First-principles data

| Compound | Space group | Theory | Result |
|---|---|---|---|
| SSbSc$_{2}$ | R-3m | r2SCAN | d$_{NN}$(Sc–S) 2.66 Å; d$_{NN}$(Sc–Sb) 2.89 Å |
| AsSbSr | P2$_{1}$/m | r²SCAN+rVV10 | DOS at E$_{F}$ with SOC 0.02 per eV per atom |
| Ag$_{2}$Ca$_{2}$Ga | C2/m | r2SCAN | ⟨q$_{Bader}$⟩(Ca) 1.37 e; ⟨q$_{Bader}$⟩(Ag) -1.14 e; ⟨q$_{Bader}$⟩(Ga) -0.46 e |
| Sr3ZrTi2O9 | C2/m | r²SCAN shifted to the HSE06 gap | lowest photon energy with direct absorption coefficient α$_{dir}$ ≥ 1 μm⁻¹ 3.89 eV; calculated energy difference ΔE (absorption onset minus band gap) 0.33 eV; lowest photon energy with direct absorption coefficient α$_{dir}$ ≥ 10 μm⁻¹ 4.45 eV; direct optical absorption coefficient α at λ = 589 nm 0.00 per μm; ideal solar conversion efficiency of a 0.5 micron thick PV cell without phonon-assisted absorption 0.2 % |
| LuNaP$_{2}$Se$_{6}$ | P-31c | r²SCAN+SOC | band gap E$_{g}$ including spin-orbit coupling (r2SCAN) 2.51 eV |
| AcFeLaN$_{3}$ | P2$_{1}$/m | r2SCAN | electron effective mass 1.10 mₑ |
| B$_{2}$CoY | Pnma | r2SCAN | m$_{e}$* along a 1.6 mₑ; conduction-band effective mass along c 2.1 mₑ; electron effective mass along b 8.6 mₑ |
| Gd2Fe17C3 | R-3m | r2SCAN | 5d-projected local density of states at the Fermi level per eV per gadolinium atom 0.43; 4f-projected local density of states at the Fermi level per eV per gadolinium atom 0.041; 3d-projected local density of states at the Fermi level per eV per iron atom 0.40; 2p-projected local density of states at the Fermi level per eV per carbon atom 0.55 |
| Br$_{5}$Cl$_{7}$Sn$_{6}$ | Amm2 | r²SCAN+rVV10 | Sn 5s electron count per atom (filled states) 1.9; occupied Sn 5s band center relative to the valence band maximum -5.12 eV; Sn 5p electron count per atom (filled states) 1.4; Br 4p electron count per atom (filled states) 5.4; occupied Br 4p band center relative to the valence band maximum -2.54 eV; Cl 3p electron count per atom (filled states) 5.4 |
| Ga$_{2}$Ge$_{2}$La$_{3}$ | C2/m | r2SCAN | interband ε$_{2}$ averaged over 800–2500 nm 23 |
| Hf$_{3}$NbZn$_{12}$ | P4/mmm | r2SCAN | heat of formation -0.2 eV/atom |
| PtSr | Cmcm | r2SCAN | ⟨q$_{Bader}$⟩(Sr) 1.35 e; ⟨q$_{Bader}$⟩(Pt) -1.35 e |
| Ag2Al2SnS6 | C2/m | r2SCAN | elastic modulus c$_{46}$ 3.5 GPa |
| Zr6Ir5Pd | P2/m | r2SCAN | imaginary part of the dielectric constant due to interband transitions at 0.5 eV 89; imaginary part of the dielectric constant due to interband transitions at 0.75 eV 57; imaginary part of the dielectric constant due to interband transitions at 1 eV 35; imaginary part of the dielectric constant due to interband transitions at 1.25 eV 24; imaginary part of the dielectric constant due to interband transitions at 1.5 eV 20; imaginary part of the dielectric constant due to interband transitions at 2 eV 13 |
| BiGaO$_{6}$Pt | P-31c | r2SCAN | ⟨q$_{Bader}$⟩(Bi) 2.51 e; ⟨q$_{Bader}$⟩(Pt) 1.75 e; ⟨q$_{Bader}$⟩(Ga) 2.03 e; ⟨q$_{Bader}$⟩(O) -1.05 e |
| CeHSiZn | P3m1 | r2SCAN | volume per atom 16 A^3/atom |
| AuCo$_{3}$Sc$_{4}$ | P4/mmm | r2SCAN | elastic modulus c$_{11}$ 182 GPa; elastic modulus c$_{12}$ 54.4 GPa; elastic modulus c$_{13}$ 72.6 GPa; elastic modulus c$_{33}$ 175 GPa; elastic modulus c$_{44}$ 56.7 GPa; elastic modulus c$_{66}$ 59.5 GPa |
| Cu$_{11}$La$_{3}$ | Immm | r2SCAN | Bader volume averaged over La sites 21.1 Å3; Bader volume averaged over Cu sites 15.7 Å3 |
| AuNb$_{2}$S$_{4}$Sn | P-3m1 | r2SCAN | incompressibility 88 GPa |
| Mg2TiPt9 | P4/mmm | r2SCAN | imaginary part of the dielectric constant due to interband transitions at 3 eV 16; imaginary part of the dielectric constant due to interband transitions at 5 eV 5.1 |
| IrTi$_{3}$Zr$_{2}$ | P6$_{3}$/mmc | r2SCAN | imaginary part of the dielectric constant due to interband transitions at 0.5 eV 94; imaginary part of the dielectric constant due to interband transitions at 0.75 eV 70; imaginary part of the dielectric constant due to interband transitions at 1 eV 56; imaginary part of the dielectric constant due to interband transitions at 1.25 eV 46; imaginary part of the dielectric constant due to interband transitions at 1.5 eV 37; imaginary part of the dielectric constant due to interband transitions at 2 eV 20 |
| NaSn2F5 | P42/nbc | r2SCAN | in-plane (ab) electron effective mass 1.8 mₑ; conduction-band effective mass along c 0.50 mₑ |
| GeSc$_{4}$Se$_{2}$Te | P2/m | r2SCAN | Te 5s electron count per atom (filled states) 1.7; centre of gravity of the occupied Te 5s states with respect to the Fermi energy -12.76 eV; Te 5p electron count per atom (filled states) 4.6; centre of gravity of the occupied Te 5p states with respect to the Fermi energy -4.34 eV; Se 4p electron count per atom (filled states) 4.8; centre of gravity of the occupied Se 4p states with respect to the Fermi energy -4.87 eV |
| CLiMnNa$_{2}$O$_{7}$P | P2$_{1}$/m | r²SCAN+U | heat of formation -2.3 eV/atom |